Compound; System; Method; Remark; Result
Br-passivated 2×1 Si(100) surface with each dimer atom capped by a single Br; one impact of a neutral 15 eV Ar atom, incident along the normal, aimed at a point 0.1 Å from the middle of the widest gap between the top atoms, on a line that passes 1.90 Å from Si 1.2 Å below the top and 0.15 Å from Si 2.5 Å below the top, slab at 0 K, depths below the host's highest atom, negative above it; r2SCAN molecular dynamics; one trajectory, not a mean; "projectile depth at 49 fs -1.15 Å; projectile depth at 57.1 fs -0.50 Å; projectile depth at 76.8 fs 0.76 Å; projectile depth at 121.8 fs 1.09 Å; projectile depth at 289.8 fs 0.06 Å; projectile depth at 493.5 fs -2.09 Å"
bare W(110); one impact of a neutral 25 eV Ar atom, incident along the normal, aimed at a point 0.1 Å from the middle of the widest gap between the top atoms, on a line that passes 1.57 Å from W at the top and 1.73 Å from W at the top, slab at 0 K, depths below the host's highest atom, negative above it; r2SCAN molecular dynamics; one trajectory, not a mean; "projectile depth at 57.6 fs -0.43 Å; projectile depth at 76.3 fs -1.05 Å; projectile depth at 90.8 fs -1.71 Å; projectile depth at 117.9 fs -3.00 Å; projectile depth at 131.3 fs -3.65 Å"
bare Pt(111); one impact of a neutral 6.8 eV Xe atom, incident at 30° from the normal, on a line that passes 0.41 Å from Pt at the top and 0.81 Å from Pt 2.3 Å below the top, slab at 0 K, depths below the host's highest atom, negative above it; r2SCAN molecular dynamics; one trajectory, not a mean; "projectile depth at 129.6 fs -2.03 Å; projectile depth at 171.6 fs -2.62 Å; projectile depth at 207.6 fs -3.18 Å; projectile depth at 243.6 fs -3.74 Å; projectile depth at 279.6 fs -4.30 Å"
amorphous SiO2 with 4.1 Si-CH3 per nm²; one impact of a neutral 25 eV Ar atom, incident along the normal, aimed at a point 0.1 Å from the highest Si atom, on a line that passes 1.28 Å from H 1.7 Å above the top and 1.40 Å from C 0.8 Å above the top, slab at 0 K, depths below the host's highest atom, negative above it; r2SCAN molecular dynamics; "one trajectory, not a mean; a learned potential made the glass"; "projectile depth at 37.2 fs -0.98 Å; projectile depth at 54.2 fs -1.04 Å; projectile depth at 70.6 fs -1.53 Å; projectile depth at 85.6 fs -2.02 Å; projectile depth at 116 fs -3.01 Å; projectile depth at 130.8 fs -3.50 Å"
graphite (0001); one impact of a neutral 56 eV Ar atom, incidence along the surface normal, impact parameters of 0.70 Å and 0.72 Å with respect to two first-layer C atoms, surface temperature 0 K, depth counted downward from the top host atom; r2SCAN molecular dynamics; one trajectory, not a mean; "projectile depth at 0.8 fs -3.32 Å; projectile depth at 4.7 fs -2.67 Å; projectile depth at 8.7 fs -2.02 Å; projectile depth at 13 fs -1.38 Å; projectile depth at 17 fs -0.88 Å; projectile depth at 18.2 fs -0.75 Å"
two-dimensional MoS2 monolayer; one impact of a neutral 25 eV He atom, incident along the normal, aimed at a point 0.1 Å from the highest Mo atom, on a line that passes 1.77 Å from S at the top and 1.80 Å from S at the top, slab at 0 K, depths below the host's highest atom, negative above it; r2SCAN molecular dynamics; one trajectory, not a mean; "projectile depth at 12.5 fs 0.25 Å; projectile depth at 14.9 fs -0.41 Å; projectile depth at 17.1 fs -1.06 Å; projectile depth at 19.1 fs -1.72 Å; projectile depth at 21.2 fs -2.37 Å"
clean monoclinic HfO2(-111) surface; one impact of a neutral 15 eV Ar atom, incident along the normal, aimed at a point 0.1 Å from the highest Hf atom, on a line that passes 1.69 Å from O at the top and 0.10 Å from Hf 0.9 Å below the top, slab at 0 K, depths below the host's highest atom, negative above it; r2SCAN molecular dynamics; one trajectory, not a mean; "projectile depth at 51.3 fs -1.22 Å; projectile depth at 62.6 fs -1.85 Å; projectile depth at 73.5 fs -2.47 Å"
Si0.5Ge0.5(100)-p(2×2) (clean, buckled dimers); one impact of a neutral 25 eV Ar atom, incident along the normal, aimed at a point 0.1 Å from the highest atom, which is Ge, on a line that passes 0.09 Å from Ge at the top and 1.84 Å from Ge 1.7 Å below the top, slab at 0 K, depths below the host's highest atom, negative above it; r2SCAN molecular dynamics; one trajectory, not a mean; projectile depth at 54.6 fs -1.85 Å